PbSnTe2 in R-3m, #166 by derived from AMSET without the carriers' screening of phonons (r2SCAN's bands fitted to HSE06's, with spin-orbit coupling), and from the phonons' Boltzmann equation (r2SCAN+rVV10) -> figure of merit zT at 600 K and optimal electron doping, with κl scaled from its 300 K value 0.556
(101) TiTa4B6 surface in Cmmm, #65 by r2SCAN meta-GGA -> surface energy per unit area 3.36 J m⁻²